DFT results

Calculations on the Sb_Te defect in Cu2HgSiSe2Te2 in C2 (site fraction 1/8) with r2SCAN+D4+SOC (remark: doubtful: it includes the strain energy of another functional's geometry) yield a substitution energy of 0.78 eV.

Calculations on Sc3Ru3ZnGa8 in Pm-3m (well-separated dopants) with DFT-LDA yield a density of states within about 0.4 eV of the Fermi energy of 0.418 states/eV per atom.